DFT results

Calculations on zinc blende Al0.75Sc0.25N with La on 2.08% of the cation sites (stress-free, one quasi-random Al35Sc12LaN48 cell) with DFT-r2SCAN (remark: not checked against measurements) yield an energy relative to the wurtzite phase of 108.6 meV per formula unit. With RPBE ΔSCF on r²SCAN+rVV10 geometries, we obtain for a C atom (in C10H10Co2O4; bonded to H, C and Co, and to Ir of the surface) of reacted dicobalt hexacarbonyl tert-butylacetylene (split into C10H10Co2O4 (on Ir), CO (on Ir and O) and CO2 (with O from the slab, with no bond to the surface)) on Ir(111), with a quarter layer of O in fcc hollows (2×2) (coverage 0.98 per nm²) (remark: not checked against measurements; other products may be lower) a core-level C 1s binding-energy shift (relative to C bonded to H, C and 2 Co in gaseous CCTBA, after adding the adsorbate-free surface's work function) of -1.49 eV. Calculations on a single interstitial Mg atom in a-SiO2 (charge +2, Fermi level at mid-gap, mean over cells' lowest sites) with PBEsol on r²SCAN geometries (remark: not checked against measurements; a learned potential made the glass) yield a solution energy (against bulk Mg) of 0.01 eV and a solution energy (against a free Mg atom) of -1.70 eV. Calculations on BiAuLi2 (F-43m) (r2SCAN structure) with LAK (remark: the lattice has imaginary phonons at 295 K in one or more functionals) yield a mean Fermi velocity of 9.76 ×10⁵ m/s. With PBE0-D3(BJ)//ωB97X-D3(BJ), we obtain for the ligand-exchange pathway from TiI4 + AlCl3 to TiClI3 + AlCl2I in the gas phase (remark: not checked against measurements) a reaction enthalpy at 298 K of 1.2 kJ/mol. With LC-ωPBE-D3(BJ)/SMD//B3LYP-D4, we obtain for Ga-N bond breaking by OH⁻(aq) in GaN modeled as a Ga(OH)2(H2O)-NHGa(OH)2(H2O) cluster (3 further explicit waters, etchant at 1 mol/L, hydrolysis) (remark: this method missed its lab check; the metal has fewer neighbors than in many solids, so may react far more easily than its film; the metal may hold too few waters; ωB97M-V's barriers on metals are below measured ones; forms with a further bridge, which can be much lower, were left out) a Gibbs energy barrier at 25 °C (largest rise from the reactants or any minimum reached first) of 67.2 kJ/mol and a log10 of the Eyring rate per bond in s⁻¹ (25 °C, 1 mol/L of etchant) of 1.0. Calculations on substitutional N at the O site in a-InGaZnO with In:Ga:Zn = 2:1:1 (charge -1, as a nitride ion, with N bonded to Zn at 1.91 Å, In at 2.12 Å, In at 2.14 Å, In at 2.15 Å) with DFT-r2SCAN (remark: a learned potential made the glass) yield a highest harmonic wavenumber of the defect's atoms, with the host held of 629 cm-1 and a Bader charge of that N of -1.53 e. Calculations on the band of the symmetric Ru-O stretch of O bonded to three Ru (mixed with the motion of the slab's own bonds; 4 modes per cell) on Ru(0001), with a quarter layer of O in hcp hollows (2×2) (1.0 nm² cell) with r²SCAN+rVV10 yield a mean length of the stretching bonds of 2.004 Å and a Cartesian force constant between the bond's two atoms (along the bond) of 8.8 eV/Å². With HSE06 on r²SCAN+rVV10 geometries, we obtain for perovskite-type BaSnO3 ((001) film at 0% biaxial strain, space group Pm-3m) (remark: not checked against measurements) a calculated band gap of 2.63 eV. Calculations on CH2CHCHCH2/Mo(110) with RPBE//rev-vdW-DF2 (remark: the same calculation in rev-vdW-DF2 missed its lab check on binding energies) yield a harmonic free energy of adsorption at 10 Pa (200 °C) of -0.20 eV, a harmonic free energy of adsorption at 10 Pa (300 °C) of 0.09 eV and a harmonic free energy of adsorption at 10 Pa (400 °C) of 0.38 eV. Calculations on a periodically ordered alloy containing 1 Se_Si per 16 Si lattice sites in Si (Fd-3m) (neutral Si15Se cell of symmetry F-43m, in tension along [111], other stresses relaxed) with DFT-PBEsol yield a true tensile stress (at 1% tensile strain) of 1.10 GPa, a true tensile stress (at 2.5% tensile strain) of 2.78 GPa, a true tensile stress (at 5% tensile strain) of 5.85 GPa, a true tensile stress (at 7.5% tensile strain) of 8.86 GPa, a true tensile stress (at 10% tensile strain) of 11.5 GPa and a true tensile stress (at 12.5% tensile strain) of 13.5 GPa. Calculations on C on In's site in zinc-blende InAs (F-43m) (charge +1) with DFT-r2SCAN (remark: the host's gap nearly or wholly closes in this functional) yield an on-site force constant of C (in any direction) of 9.2 eV/Å². With RPBE//r²SCAN+rVV10, we obtain for the reaction C2H2(g) → C2H2* (addition to dangling bonds; one C atom bonds to each site) at two top atoms that surface each other across a trough (bare Ge and bare Ge) on hydrogen-passivated silicon (110) surface outside the reaction site (1.25 nm² cell) (remark: not checked against measurements) an adsorption energy before reaction (negative if bound) of 0.09 eV and a reaction energy (from the separated reactants to the product) of -1.46 eV. Calculations on C4H6O5 in an aqueous medium (singlet, protonated at alcohol O and carboxyl O ×2; ligand, in any protonation state: L-malate) with ωB97M-V/SMD//B3LYP-D4 with no outer waters yield an intrinsic atomic orbital charge on the most negative donor atom of -0.63 e and an intrinsic atomic orbital charge on the most positive H of 0.433 e. Calculations on an O atom (bonded to 1 In, 1 Ga and 1 Zn; 3.89 Å from the defect) at interstitial H (charge +1; as a hydroxyl; nearest metals Zn at 2.3 Å, Zn at 2.4 Å, In at 2.6 Å, Zn at 2.7 Å and Ga at 2.9 Å) in low-density a-InGaZnO4 (ρ = 4.75 g/cm³) with DFT-r2SCAN (remark: not checked against measurements; a learned potential made the glass; without the cell's charged background, about 0.2 eV higher per unit of positive charge; with the core hole its sign may differ) yield an initial-state O 1s binding-energy shift (relative to its element's mean in the defect-free film) of -0.37 eV and an initial-state O 1s binding-energy shift (relative to the same atom without the defect) of 0.18 eV. With r²SCAN with spin–orbit coupling, we obtain for Hf3Sb (I-4) (r2SCAN structure) a product ρλ of resistivity and mean free path (constant mean free path, along a) of 62.1 ×10⁻¹⁶ Ω m², a product ρλ of resistivity and mean free path (constant mean free path, along c) of 30.5 ×10⁻¹⁶ Ω m² and a product ρλ of resistivity and mean free path (constant mean free path, from the conductivity's mean over directions) of 46.1 ×10⁻¹⁶ Ω m².